Within r2SCAN+rVV10//rev-vdW-DF2, CHCCHCCHCHO adsorbed on Ru(0001) (remark: the same calculation in rev-vdW-DF2 missed its lab check on binding energies) is found to have an adsorption free energy in the harmonic approximation at 200 °C and 10 Pa of -5.51 eV, an adsorption free energy in the harmonic approximation at 300 °C and 10 Pa of -5.15 eV and an adsorption free energy in the harmonic approximation at 400 °C and 10 Pa of -4.81 eV.
Within transition-state theory on optB88-vdW//r2SCAN+rVV10, the reaction [C5H7O2]* + Mo(MeCp)(CO)2(NO) → [C5H7O2]Mo(MeCp)(CO)(NO)* + CO (Mo(MeCp)(CO)2(NO) = dicarbonyl(methylcyclopentadienyl)(nitrosyl)molybdenum) at a full inhibitor layer of acetylacetone (enol) (bound by Hacac + NH2* → C5H7O2* + NH3; 3.4 per nm²), less one molecule per cell, on amorphous Si3N4 with 4.3 NH2 and 4.3 NH per nm² (1.16 nm² cell, gas at 10 Pa) (remark: not checked against measurements; its edge-sharing tetrahedra may be unusually reactive; one patch of a glass that a learned potential made; the slab has a lower form; with estimated vibrations) is found to have an Arrhenius activation energy for desorption of the gaseous product at 250 °C of 0.24 eV and a log10 of the rate coefficient for desorption of the gaseous product in s⁻¹ at 250 °C of 11.5.
the first transition state in the aqueous cleavage of the Si-C bond of Si(CH2SiH3)2F-CH2SiH3 (a cluster model of SiC or SiCO) by OH⁻ (3 further explicit waters, etchant at 1 mol/L, associative path; at this point: Si-O forms) was studied in B3LYP-D4/C-PCM, where its d(Si–C) for the bond to the leaving group equals 1.869 Å, its abs(ν_imag) equals 95 cm^-1, its forming Si–O bond distance equals 2.835 Å and its entering group–reaction centre–leaving group angle equals 80 °.
Within PBEsol + Boltzmann transport with a constant mean free path, orthorhombic TiNiAs (Pnma, No. 62) (r2SCAN structure, axes b < a < c) (remark: the same calculation in r2SCAN missed its lab check; a component's sign depends on the scattering that is assumed) is found to have a normal Hall coefficient at 295 K (low field along a, negative for n-type conduction) of 2.87 ×10⁻¹⁰ m³/C, an ordinary low-field Hall coefficient R_H for B ∥ b at 295 K (negative for electrons) of 0.664 ×10⁻¹⁰ m³/C, a low-field ordinary Hall coeff. (295 K, B ∥ c, n-type negative) of -2.15 ×10⁻¹⁰ m³/C and an orientation-averaged normal Hall coefficient at 295 K (low field, negative for n-type conduction) of 0.461 ×10⁻¹⁰ m³/C.
Within PBEsol on rescaled r2SCAN geometries, hexagonal tungsten monocarbide (P6̄m2, No. 187) is found to have a bulk DOS at the Fermi level of 0.150 states/(eV atom).
Within r²SCAN, interstitial F in Rh (Fm-3m) (under 1 bar each of HF and H2, if no compound forms) (remark: not checked against measurements) is found to have a log₁₀ c_eq (dissolved F atoms per host atom, T = 100 °C) of -74.2, a log₁₀ c_eq (dissolved F atoms per host atom, T = 400 °C) of -43.2 and a log₁₀ c_eq (dissolved F atoms per host atom, T = 800 °C) of -28.8.
Within PBEsol on HSE06 geometries, interstitial N in monoclinic ZrO2 (P21/c) (charge +2, spin 1/2, about C1 symmetry, nucleus: Zr with 7 O at 2.02 to 2.26 Å and 1 N at 2.61 Å, 2.61 Å from the atom with the most spin) is found to have a C_Q(⁹¹Zr) of 39.2 MHz and a Voronoi spin population of the atom of 0.005 electrons.
An O atom (bonded to 2 In, 1 Ga and 1 Zn; 2.89 Å from the defect) at an O vacancy holding one H (charge -1; as H on metal; the missing O was bonded to 2 Ga and 1 Zn; nearest metals Ga at 1.6 Å, Zn at 1.6 Å, Ga at 1.9 Å, Zn at 3.6 Å and Ga at 3.8 Å) in amorphous-phase InGaZnO₄ was studied in r²SCAN (remark: such values missed their lab check; a learned potential made the glass; metals trap two of the electrons, and in HSE06 such forms are almost never as stable as charge +1; includes a lasting rearrangement of the glass), where its NQCC C_Q for ¹⁷O equals 3.09 MHz and its EFG asymmetry parameter η equals 0.83.
Within r2SCAN + Boltzmann transport with a constant relaxation time, orthorhombic La₃Os (Pnma, No. 62) (r2SCAN structure, axes c < a < b) (remark: this method missed its lab check on Hall coefficients for a constant mean free path) is found to have a normal Hall coefficient at 295 K (low field along a, negative for n-type conduction) of -1.91 ×10⁻¹⁰ m³/C, an ordinary low-field Hall coefficient R_H for B ∥ b at 295 K (negative for electrons) of -2.41 ×10⁻¹⁰ m³/C, a low-field ordinary Hall coeff. (295 K, B ∥ c, n-type negative) of -22.6 ×10⁻¹⁰ m³/C and an orientation-averaged normal Hall coefficient at 295 K (low field, negative for n-type conduction) of -8.98 ×10⁻¹⁰ m³/C.
amorphous W80P20 (melt-quenched) was studied in GGA-PBEsol (remark: a learned potential made the glass), where its P-to-closest-P separation (typ.) equals 3.18 Å, its typical P-to-nearest-W distance equals 2.39 Å and its W-to-closest-W separation (typ.) equals 2.63 Å.
Within LAK ΔSCF on r2SCAN geometries, a Ga atom (neighbours O at 1.84, 1.86 and 1.94 Å; H at 1.58 Å; nearest metal Zn at 2.85 Å; 1.58 Å from the defect) at an O vacancy holding two H (charge 0; as two H on metals; the missing O was bonded to 1 In, 1 Ga and 1 Zn; nearest metals Zn at 1.5 Å, Ga at 2.0 Å, In at 2.2 Å, Ga at 2.8 Å and Zn at 3.7 Å) in a-InGaZnO (In:Ga:Zn = 2:1:1) (remark: not checked against measurements; a learned potential made the glass) is found to have a Ga 2p core-level binding energy shift relative to the Ga average in the defect-free film of -0.06 eV.
The recoil ejection of Cl from the surface of Si(111) surface capped with one H per outermost atom and then modified by adding HCl at an areal density of 2.6 nm⁻² (kick along the outward normal to the Cl atom, which has 1 Cl-Si bond to the surface and is outermost, 1.15 nm² cell at 0 K, one trajectory after a recoil of 3.997 eV) was studied in r2SCAN molecular dynamics, where its normal component of the Cl kinetic energy after 12.9 fs equals 3.43 eV, its normal component of the Cl kinetic energy after 23.67 fs equals 2.55 eV, its normal component of the Cl kinetic energy after 39.07 fs equals 1.37 eV, its normal component of the Cl kinetic energy after 65.47 fs equals 0.32 eV, its normal component of the Cl kinetic energy after 98.47 fs equals 0.29 eV and its normal component of the Cl kinetic energy after 212.87 fs equals 0.15 eV.